{"formula": "the reaction Ta(Cp)* → Ta* + (Cp)* on Al-terminated Al3Ta(110)", "xc": "optB88-vdW//rev-vdW-DF2", "remark": "this method puts whole depositions too far uphill", "reaction energy relative to isolated adsorbed species, without coadsorbate interactions [eV]": 2.02}
{"formula": "gaseous In(MeCp)Me2", "case": "name: dimethyl(methylcyclopentadienyl)indium", "xc": "ωB97M-V//ωB97X-D3(BJ)", "proportion of In 5p character in the extra electron's orbital at the rearranged anion geometry [%]": 45, "proportion of In 5s character in the extra electron's orbital at the rearranged anion geometry [%]": 21, "proportion of C 2p character in the extra electron's orbital at the rearranged anion geometry [%]": 19, "proportion of H 1s character in the extra electron's orbital at the rearranged anion geometry [%]": 4, "added-electron MO fraction not in occupied free-atom subshells, rearranged anion [%]": 6, "r.m.s. radius of the captured electron's orbital in the anion after structural rearrangement [Å]": 2.4}
{"formula": "a-InGaZnO (In:Ga:Zn = 1:2:1)", "case": "O atom (bonded to 2 In and 1 Ga; to 3 In and 1 Ga without the defect; 2.20 Å from the defect) at an O vacancy (charge +2; the missing O was bonded to 3 In; nearest metals In at 2.3 Å, In at 2.5 Å, In at 2.7 Å, Ga at 3.3 Å and Ga at 3.9 Å)", "xc": "LAK on r2SCAN geometries", "remark": "such values missed their lab check; a learned potential made the glass", "electric quadrupole coupling constant C_Q of the O-17 nucleus [MHz]": 5.26}
{"formula": "a-InGaZnO (In:Ga:Zn = 1:1:2)", "case": "O atom (bonded to 1 Ga and 2 Zn; 3.57 Å from the defect) at an O vacancy holding two H (charge +2; as one H on metal and a hydroxyl; the missing O was bonded to 1 In and 3 Zn; nearest metals Zn at 2.0 Å, Zn at 2.0 Å, In at 2.1 Å, Zn at 2.4 Å and Zn at 3.6 Å)", "xc": "HSE06 on r2SCAN geometries", "remark": "such values missed their lab check; a learned potential made the glass", "electric quadrupole coupling constant C_Q of the O-17 nucleus [MHz]": 4.88}
{"formula": "a-In-Zn-O (cation ratio In:Zn = 1:2)", "case": "In atom (neighbours O at 2.04, 2.05, 2.08 and 2.10 Å; nearest metal Zn at 3.05 Å; 2.53 Å from the defect) at an O vacancy (charge +1; the missing O was bonded to 4 In; nearest metals In at 1.9 Å, In at 2.1 Å, In at 2.5 Å, Zn at 2.9 Å and In at 2.9 Å)", "xc": "r2SCAN", "remark": "a learned potential made the glass; it may ionize in a larger cell; this form is never the stable one in HSE06", "spin-up minus spin-down s-electron count in the atomic PAW sphere [electrons]": 0.002, "p contribution to the atom's net spin in its projector augmented-wave (PAW) sphere [electrons]": -0.001, "d spin density integrated over the atom's PAW sphere [electrons]": 0.001}
{"formula": "dissociative electron capture by gaseous MoSCl4 to give MoCl4⁻ and atomic sulfur", "xc": "PBE0-D3(BJ)//ωB97X-D3(BJ)", "remark": "not checked against measurements", "0 K thermochemical limit for the reaction [eV]": 0.01}
{"formula": "clean TiN(100) versus amorphous SiO2 with a surface OH density of 4.1 per nm²", "case": "initial uptake of tricarbonyl(trimethylenemethane)ruthenium after the inhibitor benzotriazole (100 Pa; a layer with a one-molecule gap in each cell wherever it stays), at 10 Pa precursor", "xc": "transition-state theory on optB88-vdW//r2SCAN+rVV10 (no better than guessing on published processes)", "remark": "r2SCAN+rVV10 missed its lab check on sticking probabilities; first steps on ideal surfaces, not a film's selectivity; one patch of a glass that a learned potential made; the limits are for a further step that takes 1 s or no time; the reference surface relaxed to a lower form; the slab has a lower form; this approach missed its lab check on selectivity; uptake on SiO2 may be too low; uptake on TiN(100) is rough", "lower limit of the base-10 logarithm of the rate of uptake on TiN(100) relative to that on SiO2 at 350 °C": -19.7, "upper end of the estimated range of log10 of the TiN(100)-to-SiO2 uptake rate ratio at 350 °C": -16.2}
{"formula": "hydroxylated α-Al2O3(0001) (15.3 bridging OH/nm²)", "case": "ordered monolayer of the aminosilane C10H17NSi (O-H* + R-SiMe2(NMe2) → O-SiMe2R* + HNMe2, R = phenyl), grafting density 2.04 molecules/nm², 2 per simulation cell", "xc": "BEEF-vdW on rev-vdW-DF2 geometries", "remark": "this kind of calculation missed its lab check; such changes were mostly too negative", "coating-induced vacuum level shift without band bending [eV]": 0.38}
{"formula": "PdAl2", "sg": "Fm-3m", "xc": "HSE06", "remark": "not checked against measurements", "A_FS (sum of spin-up and spin-down) [Å⁻²]": 39.2, "Fermi velocity averaged over the Fermi surface [×10⁵ m/s]": 13.1, "electronic density of states at the Fermi energy, N(E_F) [states/(eV atom)]": 0.329}
{"formula": "Ta2N", "sg": "P-3m1", "case": "randomly placed H atoms on N sites, 3.0 per 100 lattice sites, or 9% of the N sites", "xc": "r2SCAN on PBEsol geometries", "rough proportion of the projected density of states (PDOS) at the Fermi energy due to tantalum [%]": 96, "rough proportion of the projected density of states (PDOS) at the Fermi energy due to nitrogen [%]": 4, "rough proportion of the projected density of states (PDOS) at the Fermi energy due to hydrogen [%]": 0.0}
{"formula": "one Sb atom on substrate-free monolayer 1H-MoSe2 with one vacant Mo site", "case": "initial adsorption site, periodic layer of 80 atoms per supercell", "xc": "r2SCAN+rVV10", "highest occupied molecular orbital (HOMO) energy with respect to the vacuum on the atom's side of the sheet [eV]": -4.97, "E_LUMO − E_vac (atom side) [eV]": -4.45}
{"formula": "fully dehydroxylated, siloxane-bridged α-quartz SiO2(0001) following uptake of 7.0 HF/nm² on the clean surface", "case": "1.44 nm² surface cell", "xc": "r2SCAN+rVV10", "remark": "a rebuilt layer, which a real surface needn't reach", "ΔV_vac relative to the unmodified surface, referenced to the bulk-like potential in the slab interior [eV]": -0.37}
{"formula": "O + Rb system (two neutral atoms in free space)", "case": "lowest-energy spin-unrestricted solution found", "xc": "scalar-relativistic r2SCAN", "net unpaired electron count at an internuclear distance of 1.6 Å": 1, "net unpaired electron count at an internuclear distance of 1.8 Å": 1, "net unpaired electron count at an internuclear distance of 2 Å": 1}
{"formula": "amorphous InGaZnO4 with 6.9 OH per nm²", "case": "surface Zn atom (bonded to 4 O; 0.8 Å below the adsorbate-free surface's top heavy atom) beside intact adsorbed MgCp2, coverage 0.86 per nm²", "xc": "r2SCAN ΔSCF on r2SCAN+rVV10 geometries", "remark": "its lab check passed, but had no case like this; one small patch, and a learned potential made the glass; the surface is metastable, as it has a lower form; partly dissociated, with a bond stretched by over 18%; its calibration, in a metal, may not carry over; a bond of the surface opens", "BE(Zn 2p3/2) relative to E_vac of the surface prior to adsorption (single-line experimental calibration) [eV]": 1026.19}
{"formula": "Rh(C2H4)2 adsorbed on Al/Rh-terminated RhAl(110)", "xc": "RPBE//rev-vdW-DF2", "remark": "the same calculation in rev-vdW-DF2 missed its lab check", "formation energy w.r.t. Rh(s) + CH4(g) + H2(g) [eV]": 4.32}
{"formula": "monoclinic HfO2", "sg": "P21/c", "case": "N on O's site next to a vacancy of O, charge 0, spin 1/2, on the O site with 4 Hf at a mean 2.20 Å and the O site with 3 Hf at a mean 2.08 Å, about C1 symmetry, nucleus: O with 3 Hf at 2.05 to 2.12 Å, 3.62 Å from the atom with the most spin", "xc": "r2SCAN on HSE06 geometries", "e²qQ/h for ¹⁷O [MHz]": 0.80, "site spin magnetisation (Voronoi-cell integration) [electrons]": 0.043}